Computed values

We ran hybrid DFT (HSE06) on Ti substituting for In in CuAu-ordered CuInS2 (P-4m2) (1 in 8) (remark: doubtful: it includes the strain energy of another functional's geometry) and found that its substitution energy is -1.56 eV.

When C replacing N (C_N) (next to 3 Mg and 3 Mo) in ordered Mg0.5Zn0.5MoN2 (P-3m1, no. 164) (substitution level 1/16) is calculated with optB88-vdW (remark: doubtful: it includes the strain energy of another functional's geometry), the substitution energy is 2.60 eV.

We ran DFT (r2SCAN) on Sn replacing Te (Sn_Te) in kesterite Cu2ZnGeTe4 (substitution level 1/16) (remark: doubtful) and found that its substitution energy is 1.43 eV.

We ran hybrid DFT (HSE06) on Na replacing Sr (Na_Sr) in SrIrGe2 (C2/c, no. 15) (substitution level 1/8) and found that its substitution energy is 1.82 eV.